First-principles data

Q: What does DFT (PBEsol) give for PbCO₂Cl (No. 12) (+1% biaxial strain in the (010) plane) (remark: without LO-TO splitting)?
A: The highest Γ-point phonon frequency is 1626 cm-1.